Simulation summary

According to HSE06 hybrid DFT, a neutral germanium interstitial in ordered Mg2Si0.25Ge0.75 (Pm-3m) (relative to the pure elements, supercell of 24 atoms) (remark: doubtful: it includes the strain energy of another functional's geometry) has a ΔEf of 2.3 eV.
At the MACE-MPA-0 (machine-learned potential) level, a neutral interstitial oxygen atom in LaTl5S4 (P-1) (relative to the pure elements, supercell of 30 atoms) shows a ΔEf of -0.6 eV.
At the DFT-LDA level, a neutral aluminum vacancy in NaAlP2S6 (Fdd2) (relative to the pure elements, supercell of 40 atoms) (remark: doubtful: it includes the strain energy of another functional's geometry) shows a ΔEf of 5.7 eV.
At the DFT (PBEsol) level, a neutral nitrogen-on-carbon antisite defect in Hf2TiCN2 (P-3m1) (relative to the pure elements, supercell of 24 atoms) shows a ΔEf of -2.0 eV.
According to HSE06 hybrid DFT, a neutral oxygen interstitial in CuSO4 (P-42c) (relative to the pure elements, supercell of 24 atoms) (remark: doubtful: it includes the strain energy of another functional's geometry) has a ΔEf of 1.1 eV.
At the DFT-LDA level, a neutral copper vacancy in BaMgCuAs2 (I-4m2) (relative to the pure elements, supercell of 25 atoms) (remark: doubtful: it includes the strain energy of another functional's geometry) shows a ΔEf of 0.9 eV.
According to r2SCAN meta-GGA, a neutral palladium-on-cobalt antisite defect in Co3PdNi3 (R3) (relative to the pure elements, supercell of 28 atoms) has a ΔEf of 0.1 eV.
At the PET-OMat-S (machine-learned potential) level, a neutral zirconium vacancy (site 3 of 5) in Hf2Zr5C3N4 (Cm) (relative to the pure elements, supercell of 42 atoms) shows a ΔEf of 3.4 eV.
According to DFT (PBEsol), a neutral zinc vacancy in VPd9Zn2 (P4/mmm) (relative to the pure elements, supercell of 48 atoms) has a ΔEf of 2.8 eV.
At the r2SCAN meta-GGA level, a neutral vanadium-on-silver antisite defect in RbAg2FeV2O8 (P-3) (relative to the pure elements, supercell of 42 atoms) (remark: not the ground state; doubtful) shows a ΔEf of -2.5 eV.
According to r2SCAN meta-GGA, a neutral sulfur-on-manganese antisite defect in BaLaMn2S5 (P4/mmm) (relative to the pure elements, supercell of 36 atoms) (remark: not the ground state; doubtful) has a ΔEf of 3.2 eV.
At the GAM level, a neutral interstitial carbon atom in ZrAgCu (P-6m2) (relative to the pure elements, supercell of 36 atoms) (remark: doubtful: it includes the strain energy of another functional's geometry) shows a ΔEf of 2.5 eV.